| Crystal | System | Theory | Remark | Result |
|---|---|---|---|---|
| amorphous-phase In$_{2}$O$_{3}$ | O atom (bonded to 4 In; 2.94 Å from the defect) at interstitial H (charge -1; as H on metal; nearest metals In at 1.8 Å, In at 1.9 Å, In at 3.2 Å, In at 3.3 Å and In at 3.4 Å) | r2SCAN | not checked against measurements; a learned potential made the glass; usually not the lowest form at this charge; includes a lasting rearrangement of the glass; without the cell's charged background, about 0.2 eV higher per unit of positive charge; with the core hole its sign may differ | initial-state contribution to the O 1s binding energy shift from the average over O atoms in the defect-free film -0.01 eV; initial-state O 1s core-level binding energy shift relative to the same atom in the defect-free structure -0.50 eV |
| hydroxylated alpha-phase Al$_{2}$O$_{3}$ (0001) with 15.3 × 10¹⁴ bridging OH groups per cm² | O atom (in C2H7OSi; bonded to H and Si; accepting an H bond from O, donating an H bond to O) of the adsorbed product of the step O-SiMe2(NMe2)* + H2O → O-SiMe2(OH)* + HNMe2 (earlier: SiMe2(NMe2)2 binds at O-H and loses NMe2 as HNMe2), coverage 0.73 per nm² | r2SCAN on r2SCAN+rVV10 geometries | the product may have lower forms | ground-state partial charge on O from Bader analysis -1.47 e; O Bader charge (core-hole state, incl. hole charge) -0.86 e; increase in the adsorbate's Bader electron population with the core hole (an overestimate of the charge transfer) 0.16 |
| CH$_{3}$CH$_{2}$I* → CH$_{3}$CHI* + H* on Cu(111) | - | rev-vdW-DF2 | this method missed its lab check | forward barrier E$_{a}$,fwd, referenced to the adsorbed reactant 1.50 eV; apparent activation energy relative to the gas-phase reactant 0.83 eV |
| low-density a-InGaZnO$_{4}$ (ρ = 5.53 g/cm³) | In atom (neighbours O at 2.09, 2.17, 2.20 and 2.21 Å; nearest metal Zn at 2.85 Å; 1.83 Å from the defect) with the most spin in its sphere at an O vacancy holding one H (charge 0; as H on metal; the missing O was bonded to 3 In and 1 Zn; nearest metals In at 1.8 Å, Zn at 2.2 Å, In at 2.5 Å, In at 2.7 Å and In at 2.8 Å) | r2SCAN | a learned potential made the glass; it may ionize in a larger cell; this form is never the stable one in HSE06 | s contribution to the local spin moment in the PAW sphere 0.081 electrons; p component of the local spin magnetization in the PAW sphere 0.072 electrons; d-projected spin population within the atomic PAW sphere 0.015 electrons |